When MnPd2In in Fm-3m is calculated with PET-OMat-S (machine-learned potential), the formation energy is -0.4 eV/atom.
When LiGaSn in Fmmm is calculated with BEEF-vdW (remark: doubtful: it relaxed to a cell whose proportions differ from the given one's by over 8%), the formation energy is -0.1 eV/atom.
We ran PBEsol on MgScIrCu in F-43m and found that its formation energy is -0.5 eV/atom.
When Ba2ZnPb in Fm-3m is calculated with PBEsol+SOC, the formation energy is -0.4 eV/atom.
We ran r2SCAN on CaAgP in P6_3/mmc and found that its formation energy is -0.8 eV/atom.
We ran PET-OMat-S (machine-learned potential) on Al3Rh2 in P-3m1 and found that its formation energy is -0.8 eV/atom.
We ran r2SCAN+rVV10+SOC on Pb4SiGe3 in R3m (remark: doubtful: it includes the strain energy of another functional's geometry) and found that its formation energy is 0.3 eV/atom.
We ran PBEsol on ZrPd2In in Fm-3m and found that its formation energy is -0.7 eV/atom.
When magnesium aluminate in Imma is calculated with GAM, the formation energy is -2.4 eV/atom. In the lab, MgAl2O4 (spinel, Fd-3m) shows a formation enthalpy of -2288 kJ/mol (298 K).
When silver arsenate in R3c is calculated with r2SCAN, the formation energy is -0.8 eV/atom. Experiment gives Ag3AsO4 (P-43n) a formation enthalpy of -0.8218 eV/atom (298 K).
We ran AM05 on Rb4Br3I in Cmmm and found that its formation energy is -1.9 eV/atom.
We ran TPSS on PbCd2Se3 in Imm2 (remark: doubtful: it includes the strain energy of another functional's geometry) and found that its formation energy is -0.5 eV/atom.
We ran r2SCAN on LaAuO in P4/nmm and found that its formation energy is -2.5 eV/atom.
When CuGe2As3 in Imm2 is calculated with vdW-DF2, the formation energy is 0.0 eV/atom.
When SiSe2O6 in P21/c is calculated with PBEsol, the formation energy is -1.5 eV/atom.
When Mo2ReSSe5 in Cm is calculated with r2SCAN+D3(BJ), the formation energy is -0.6 eV/atom.